Task: estimate the HSE06 result for Sn4SiGe3 [Cm, monoclinic] (remark: doubtful: it includes the strain energy of another functional's geometry).
Answer: mixing enthalpy with respect to Imm2 SnGe and Imm2 SnSi 7.814 meV per atom

Q: What does r2SCAN give for Sn2SiGe [Imm2, orthorhombic] (remark: doubtful: it includes the strain energy of another functional's geometry)?
A: The mixing enthalpy with respect to Imm2 SnGe and Imm2 SnSi is 2.121 meV per atom.